Computed values

| Formula | Space group | System | Functional | Remark | Result |
|---|---|---|---|---|---|
| protonolysis reaction MoOCl2F2(g) + HF(g) → MoOClF3(g) + HCl(g) | - | - | PBE0-D3(BJ)//ωB97X-D3(BJ) | the same calculation in ωB97M-V missed its lab check on activation energies | enthalpy of activation at 298 K (singlet pathway, from separated reactants) 23.1 kJ/mol |
| tungsten substituting for scandium at the coincidence interface of Al3Sc(111) with two graphene layers | - | Sc-site substitution (most open site), one solute atom every 0.87 nm², 3:16 lattice match of surface cells, rotated 30°, graphene under 1.8% and 1.8% strain | r2SCAN+rVV10 | not checked against measurements; an idealized interface, with no sites tried inside the graphene | ΔE_seg from a substitutional site in bulk Al3Sc (negative = attractive) -1.06 eV |
| the gas-phase reaction [TaMe5]2 → 2 TaMe5 | - | - | ωB97M-V//PBE0-D3(BJ) | not checked against measurements; the dimer is a loose pair | Gibbs free energy of reaction at 298 K and 1 bar -33 kJ/mol; Gibbs free energy of reaction at 500 K and 1 bar -70 kJ/mol; Gibbs free energy of reaction at 700 K and 1 bar -106 kJ/mol |
| α-quartz GeO2 | P3_121, #152 | S dopant on an O site (S_O), total magnetic moment 1 μB for q = +1 and 0 μB for q = 0 | HISS | the same atoms are lower as another defect | mass-weighted atomic displacement between the relaxed +1 and 0 charge states 2.56 amu^½ Å; largest atom displacement on changing charge state, +1/0 0.15 Å |